Computed values

Calculations on neutral V(Br) in Br1 K3 O1 in P4/mbm (30 atoms per supercell) with evGW@r²SCAN yield a computed energy gap between occupied and unoccupied states of 1.827 eV.
Calculations on neutral V(Se) (site 1 of 6) in Ga1 In7 Se6 Te2 in Pm (32 atoms per supercell) with rVV10 yield a computed energy gap between occupied and unoccupied states of 0.028 eV.